RPBE run on Ni3Sn4 (C2/m), Ni3Sn4-type structure, axes b < c < a, β = 105°, in shear on (010) along [001], other stresses relaxed (remark: the same calculation in r2SCAN missed its lab check) finished: theoretical strength in shear τth (first local maximum of the Cauchy stress) = 6.53 GPa
r²SCAN run on ZrC (Fm-3m), in shear on (001) along [110], other stresses relaxed (remark: this method missed its lab check) finished: theoretical strength in shear τth (first local maximum of the Cauchy stress) = 28.6 GPa, ratio of ideal shear strength to shear modulus = 0.175
r²SCAN run on niobium metal (#229), pure shear stress on the (112) plane in the [11-1] direction (remark: this method missed its lab check; the structure may change to another form before the highest stress; in r2SCAN an instability sets in before the peak) finished: theoretical strength in shear τth (first local maximum of the Cauchy stress) = 14.0 GPa, ratio of ideal shear strength to shear modulus = 0.578
r²SCAN run on platinum dialuminide (#225), fluorite phase, (001)[110] shear deformation with the remaining strain components free to relax (remark: this method missed its lab check; in r2SCAN an instability sets in before the peak) finished: theoretical strength in shear τth (first local maximum of the Cauchy stress) = 17.1 GPa, ratio of ideal shear strength to shear modulus = 0.340
r²SCAN run on boron monoarsenide (#216), pure shear stress on the (001) plane in the [100] direction (remark: this method missed its lab check) finished: theoretical strength in shear τth (first local maximum of the Cauchy stress) = 38.0 GPa, ratio of ideal shear strength to shear modulus = 0.243
RPBE run on hafnium metal (#194), pure shear stress on the (0001) plane in the [1-100] direction (remark: the same calculation in r2SCAN missed its lab check) finished: theoretical strength in shear τth (first local maximum of the Cauchy stress) = 5.55 GPa
RPBE run on nickel trialuminide (#62), cementite-type, c < a < b, (010) plane sheared toward [001], other stresses relaxed (remark: the same calculation in r2SCAN missed its lab check) finished: theoretical strength in shear τth (first local maximum of the Cauchy stress) = 7.79 GPa
GGA-PBEsol run on scandium trialuminide (#221), L12, (111)[-1-12] shear, remaining stress components relaxed to zero (remark: the same calculation in r2SCAN missed its lab check; in r2SCAN an instability sets in before the peak) finished: theoretical strength in shear τth (first local maximum of the Cauchy stress) = 11.9 GPa
RPBE run on ruthenium metal (#225), relaxed shear on the (111) plane in the [11-2] direction at a fixed hydrostatic pressure of −2 GPa, stress and strain measured from equilibrium at that pressure (remark: not checked against measurements; in r2SCAN an instability sets in before the peak) finished: theoretical strength in shear τth (first local maximum of the Cauchy stress) = 20.9 GPa, engineering shear strain γm corresponding to the stress maximum = 21 %
HSE06 on r2SCAN geometries run on scandium mononitride (#225), pure shear stress on the (110) plane in the [1-10] direction (remark: the same calculation in r2SCAN missed its lab check; in r2SCAN an instability sets in before the peak) finished: ideal shear strength τ_max (estimated at the strain where the r2SCAN stress peaks) = 22.5 GPa
r²SCAN run on gallium(III) antimonide (#216), [11-2] shear on (111) at fixed hydrostatic p = 4 GPa, other σij relaxed, σ and ε taken with respect to the unsheared state at p (remark: not checked against measurements) finished: theoretical strength in shear τth (first local maximum of the Cauchy stress) = 3.67 GPa, engineering shear strain γm corresponding to the stress maximum = 26.3 %
GGA-PBEsol run on RuSi (Pm-3m), in shear on (123) along [11-1], other stresses relaxed (remark: the same calculation in r2SCAN missed its lab check; in r2SCAN an instability sets in before the peak) finished: theoretical strength in shear τth (first local maximum of the Cauchy stress) = 19.3 GPa
GGA-PBEsol run on cobalt metal (#194), [1-100] shear on (0001) at fixed hydrostatic p = 8 GPa, other σij relaxed, σ and ε taken with respect to the unsheared state at p (remark: not checked against measurements) finished: theoretical strength in shear τth (first local maximum of the Cauchy stress) = 8.86 GPa, engineering shear strain γm corresponding to the stress maximum = 9.6 %
r²SCAN run on dipalladium silicide (#189), Fe2P prototype, fully relaxed shear in the (11-20)[0001] slip system (remark: this method missed its lab check) finished: theoretical strength in shear τth (first local maximum of the Cauchy stress) = 11.8 GPa, ratio of ideal shear strength to shear modulus = 0.114
GGA-PBEsol run on zirconium oxide (#29), polar orthorhombic cell, lattice parameters b < c < a, shear along [001] on (110), other stresses fully relaxed (remark: the same calculation in r2SCAN missed its lab check; the functionals may not fail in the same way; the crystal gives way abruptly) finished: theoretical strength in shear τth (first local maximum of the Cauchy stress) = 6.07 GPa
GGA-PBEsol run on niobium mononitride (#225), relaxed shear on the (110) plane in the [1-10] direction at a fixed hydrostatic pressure of −2 GPa, stress and strain measured from equilibrium at that pressure (remark: not checked against measurements; in r2SCAN the structure is unstable, or nearly so, even before it's strained; earlier instabilities weren't tested) finished: theoretical strength in shear τth (first local maximum of the Cauchy stress) = 26.3 GPa, engineering shear strain γm corresponding to the stress maximum = 17.5 %
r²SCAN run on indium(III) phosphide (#216), periodically ordered alloy containing 1 Si_In per 8 In lattice sites, neutral In7SiP8 supercell, space group F-43m, (111)[11-2] shear, all other stress components relaxed (remark: not checked against measurements; earlier instabilities weren't tested) finished: theoretical strength in shear τth (first local maximum of the Cauchy stress) = 3.63 GPa, engineering shear strain γm corresponding to the stress maximum = 37.1 %, relative change in theoretical shear strength compared with the undoped material = -23.6 %
GGA-PBEsol run on germanium (#227), periodically ordered alloy containing 1 Zn_Ge per 16 Ge lattice sites, neutral Ge15Zn supercell, space group F-43m, (111)[11-2] shear, all other stress components relaxed (remark: not checked against measurements; earlier instabilities weren't tested) finished: theoretical strength in shear τth (first local maximum of the Cauchy stress) = 4.32 GPa, engineering shear strain γm corresponding to the stress maximum = 24.5 %, relative change in theoretical shear strength compared with the undoped material = -8.8 %
RPBE run on Re (P63/mmc), in shear on (0001) along [1-100], other stresses relaxed (remark: the same calculation in r2SCAN missed its lab check; in r2SCAN the structure is unstable, or nearly so, even before it's strained; earlier instabilities weren't tested) finished: theoretical strength in shear τth (first local maximum of the Cauchy stress) = 10.1 GPa
GGA-PBEsol run on indium sesquioxide (#206), bixbyite structure, shear on (011) along [11-1], other stress components relaxed (remark: the same calculation in r2SCAN missed its lab check; earlier instabilities weren't tested) finished: theoretical strength in shear τth (first local maximum of the Cauchy stress) = 11.9 GPa
GGA-PBEsol run on ZrSi2 (Cmcm), C49 structure, axes c < a < b, in shear on (100) along [001], other stresses relaxed (remark: the same calculation in r2SCAN missed its lab check; in r2SCAN an instability sets in before the peak) finished: theoretical strength in shear τth (first local maximum of the Cauchy stress) = 19.5 GPa
GGA-PBEsol run on Ni3Al (Pm-3m), L12 structure, in shear on (111) along [1-10], other stresses relaxed (remark: this method missed its lab check) finished: theoretical strength in shear τth (first local maximum of the Cauchy stress) = 5.08 GPa, ratio of ideal shear strength to shear modulus = 0.076